otherwise H-covered Si(001)-2×1, band of the wag of SiH2 bonded to two Si (mixed with the bend of SiH bonded to Cl and two Si; one mode per cell) at the reacting site before the step Cl* + H* → HCl(g) (with both atoms from the first of two neighbouring top atoms that aren't dimerised (SiH-Cl and SiH-H); each site atom also has an outer H), 2.4 nm² cell by r²SCAN+rVV10 (remark: not checked against measurements; this method's intensities are noisy on Si and Ge, and weak ones by twofold or more) => infrared intensity (per cell, field normal to the surface) 0.1 km/mol